{"compound": "Si(100)-(2×1), with one Br on each dimer atom", "system": "etch step (*Si)2(*SiBr)SiBr + MeOH(g) → (*Si)2(*SiBr)Si(OCH3) + HBr(g) (MeOH replacing Br), 1.18 nm² cell", "method": "rev-vdW-DF2//r2SCAN+rVV10", "remark": "r2SCAN+rVV10 missed its lab check on barriers", "activation barrier (from the adsorbed state) [eV]": 0.84, "transition-state energy (relative to the separated reactants) [eV]": 0.63, "reverse barrier (from the adsorbed products) [eV]": 0.72, "overall barrier (largest rise from any state to a later one, desorption included) [eV]": 0.84}
{"compound": "SiO₂/4H-SiC structure (polar faces) after nitridation", "system": "O atom (bonded to 3 Si at 1.75 to 1.76 Å; 4.2 Å from the defect's centre; 3.1 Å into the amorphous SiO2 from the interface at the Si face (0001) of 4H-SiC) at an O vacancy (charge +1; spin moment 1 μB; 5.4 Å into the amorphous SiO2 from the interface at the C face (000-1) of 4H-SiC) in a stack", "method": "PBEsol ΔSCF on HSE06 geometries", "remark": "atoms' shifts narrowly missed their lab check; one small model of the interface; the carrier is trapped on other atoms nearby; not converged with the cell's size", "initial-state part of the O 1s shift (relative to the same atom without the defect) [eV]": 2.60}
{"compound": "BAs (F-43m) with Si on 3.12% of the B sites (1.1×10²¹ cm⁻³)", "system": "periodic array of neutral dopants, at the undoped r2SCAN lattice, no spin-orbit coupling", "method": "r2SCAN meta-GGA", "remark": "not checked against measurements", "Fermi level above the conduction band edge (undoped host with as many electrons in jellium) [eV]": 0.301}
{"compound": "CdSe", "space_group": "P6₃mc", "system": "substitutional Ag solute on the Cd site at the (0001) deformation fault (I2), charge state -1", "method": "r2SCAN (VASP)", "Bader charge of Ag (on the site nearest the fault plane) [e]": 0.3, "shortest Ag-Se distance (on the site nearest the fault plane) [Å]": 2.642, "displacement of Ag off its site (on the site nearest the fault plane) [Å]": 0.02, "Bader charge of Ag (far from the fault) [e]": 0.3, "shortest Ag-Se distance (far from the fault) [Å]": 2.644, "displacement of Ag off its site (far from the fault) [Å]": 0.03}
{"compound": "Ta", "space_group": "Im3̄m", "system": "substitutional Ga atom (Ga_Ta)", "method": "RPBE", "remark": "the same calculation in PBEsol missed its lab check", "isotropic principal value of the elastic dipole (positive if it expands the crystal) [eV]": -2.7}
{"compound": "hydroxylated α-Al2O3(0001), with 15.3 bridging OH per nm²", "system": "reaction O-H* + SiH3Cl → O-SiH3* + HCl (first ligand exchange), 1.37 nm² cell", "method": "r2SCAN+rVV10", "calculated gap of the thin slab with its surface states (before the step) [eV]": 4.97, "calculated gap of the thin slab with its surface states (after the step, with any gaseous product gone) [eV]": 5.10}
{"compound": "MoBr₄ + SiCl₂ → Mo(SiBrCl₂)Br₃ (insertion, gas phase)", "method": "PW6B95-D3(BJ)//ωB97X-D3(BJ)", "remark": "the same calculation in ωB97M-V missed its lab check on transition metals' reaction enthalpies", "reaction enthalpy at 298 K [kJ/mol]": -145.3}
{"compound": "InGaZnO4", "space_group": "P2/m", "system": "Mg on Zn's site next to a vacancy of Zn, with its cations ordered, net spin 1 μB at charge +1 and 0 μB at charge 0", "method": "DD-r2SCAN + one-dimensional multiphonon theory with HSE06 coupling", "remark": "one charge is never the lowest (negative U); from an extrapolated curve; near or past the s-wave limit, so it only shows fast capture; such values missed their lab check badly, and real capture can be far faster", "direct multiphonon capture cross-section at 300 K (hole capture at charge 0) [cm²]": 1.2e-14}
{"compound": "gaseous GeOBr", "system": "name: bromooxogermanium", "method": "binary-encounter-Bethe (BEB) theory on G0W0 levels//ωB97X-D3(BJ)", "remark": "not checked against measurements", "total electron-impact ionization cross section at 12 eV [Å²]": 0.255, "total electron-impact ionization cross section at 15 eV [Å²]": 1.61, "total electron-impact ionization cross section at 20 eV [Å²]": 3.77, "total electron-impact ionization cross section at 30 eV [Å²]": 6.52, "total electron-impact ionization cross section at 50 eV [Å²]": 8.62, "total electron-impact ionization cross section at 70 eV [Å²]": 8.96}
{"compound": "amorphous Ga-Zn oxide (Ga:Zn = 5:1)", "system": "Ga atom (with a share of the trapped electrons; neighbours O at 1.90, 1.93 and 2.05 Å; nearest metal Ga at 2.49 Å; 1.74 Å from the defect) at an O vacancy (charge 0; the missing O was bonded to 3 Ga; nearest metals Ga at 1.5 Å, Ga at 1.7 Å, Ga at 2.4 Å, Ga at 3.1 Å and Ga at 3.4 Å)", "method": "HSE06 ΔSCF on r2SCAN geometries", "remark": "not checked against measurements; a learned potential made the glass", "core-level Ga 2p binding-energy shift (relative to its element's mean in the defect-free film) [eV]": -0.28}
{"compound": "the gas-phase dissociation Mg(EtCp)(NH2)⁻ → Mg(NH2)⁻ + EtCp", "method": "ωB97M-V//ωB97X-D3(BJ)", "remark": "not checked against measurements; the ion is at best metastable", "dissociation energy at 0 K [eV]": 2.34}
{"compound": "HfB₂", "space_group": "P6/mmm", "system": "Pt substitutional on Hf (Pt_Hf)", "method": "optB86b-vdW on r2SCAN geometries", "remark": "not checked against measurements; may not be converged with the cell's size", "solution energy (against bulk Pt and bulk Hf) [eV]": 5.65}